crystal	space group	case	functional	remark	result	lab value
Cr2FePt9	P4/mmm, No. 123	neutral Pt(Cr) center, 48-atom cell, chemical potentials of the pure elements	r2SCAN	-	defect formation energy 1.49 eV	-
BaPt2Al2	I4/mmm, No. 139	Pd(Pt) center, dopant: Pd, 25%	HSE06	-	density of states within about 0.4 eV of the Fermi level 0.409 states/eV per atom	-
SiCN2	Pmn21	-	HSE06	-	calculated band gap 2.70 eV	-
neptunium tetrachloride (NpCl4)	I41/amd, No. 141	(110) slab, 8.7 Å thick layer	PBEsol	-	net moment 0.60 μB per atom	-
Hf5SnSb2	C2/c	-	r2SCAN+D3(BJ)-ATM	-	density of states within about 0.4 eV of the Fermi level 0.649 states/eV per atom	-
Ba2V3O9	P21, No. 4	Cr(V) center (site 3 of 3), 1 in every 6 substituted	PBEsol	doubtful: differences from other cells or methods may come from unequal k-meshes, smearings or other settings	largest spin moment on one atom 2.139 μB	-
ZrTiS2Se2	P2/m, No. 10	-	mBEEF	-	calculated band gap 0.15 eV	-
MgLaNO	Pca21, No. 29	(100) slab, 14.2 Å thick layer	vdW-DF3-opt1	-	electron affinity 2.13 eV	-
breathing pyrochlore CuGaCr4S8	-	neutral Cu(i) center, 28-atom simulation cell	PBEsol	not the ground state	density of states within about 0.4 eV of the Fermi level 0.220 states/eV per atom; spin polarisation near the Fermi level -37.35 %; net spin moment of the cell 23 μB; largest spin moment on one atom 2.628 μB	-
ZrTiN	C2/m, No. 12	neutral V(N) center, 36-atom cell, chemical potentials of the pure elements	PET-MAD-S 1.6 (machine-learned potential)	-	defect formation energy 4.37 eV	-
spinel nickel germanate	-	-	mBJ	-	largest spin moment on one atom 1.781 μB	ordered moment = 2.2 μB (spinel, for Ni, neutron diffraction)
TaW6Mo	P4/mmm, No. 123	Nb(Ta) center, 1 in every 4 substituted	AM05	-	density of states within about 0.4 eV of the Fermi level 0.425 states/eV per atom	-
VO2	I4/m	(100) surface, 15.0 Å film	PBEsol	-	net moment 0.33 μB per atom	-
Y2CuGa	P4/mmm	Hg substituting for Ga, 1 in 8	PBEsol	-	density of states within about 0.4 eV of the Fermi level 0.753 states/eV per atom	-
W2IrRh3Al2	I4mm	-	PBEsol	-	longitudinal speed of sound in a polycrystal 5.902 km/s; transverse speed of sound in a polycrystal 3.379 km/s; elastic Debye temperature 465.6 K	-
Mg5Rh6Bi	C2/m, No. 12	neutral V(Mg) center (site 2 of 3), 36-atom cell, chemical potentials of the pure elements	r2SCAN+D3(BJ)	-	defect formation energy 4.02 eV	-